Simulation summary

| formula | symmetry | functional | result |
|---|---|---|---|
| monoclinic CrAuI₄ | C2/c, no. 15 | r²SCAN+U+rVV10 | calculated direct band gap 1.25 eV; calculated band gap including spin-orbit coupling 0.92 eV |
| CsBiHgBr6 | P312 | r²SCAN+SOC | valence-band spin-splitting energy 89 meV; energy separation of the spin-split conduction bands 330 meV |